First-principles data

crystal & symmetry & method & calculated band gap [eV] \\
\hline
In$_2$B$_3$AsSb$_4$ & R3m, No. 160 & HSE & 0.0 \\